Calculated properties

Au2Sb [No. 194], (0001) surface, film thickness 8.6 Å by LDA (remark: doubtful: it includes the strain energy of another functional's geometry) => surface energy 1.58 J/m2
KInH [No. 166], (11-20) surface, film thickness 5.1 Å by HSE06 => calculated smallest direct gap 0.712 eV
Ti4CrGe3 [No. 140], (101) surface, film thickness 8.8 Å by HSE12s => calculated band gap 0.00 eV
CsAsF4 [No. 5], (100) surface, film thickness 7.6 Å by HSE06 => calculated band gap 6.26 eV
ScHf3Ir12 [No. 123], neutral Ir-site vacancy (V_{Ir}) (site 4 of 5), relative to the pure elements, supercell of 32 atoms by rev-vdW-DF2 (remark: doubtful: it includes the strain energy of another functional's geometry) => formation energy 2.52 eV
BaScAuTe3 [No. 11], (110) surface, film thickness 11.5 Å by LDA (remark: doubtful: it includes the strain energy of another functional's geometry) => surface energy 0.50 J/m2
BaSr3Bi2S [No. 107] by r2SCAN+SOC => volume 39.2 Å³/atom
HfTaSn2S8 [No. 12], In on the Sn site (In_{Sn}), on 1 of 4 sublattice sites by r2SCAN+D3(BJ) => lattice constant a 23.92 Å, lattice constant b 3.583 Å, lattice constant c 6.229 Å, mean distance from the doped site to its 6 nearest neighbours 2.581 Å, change in volume per atom -1.285 %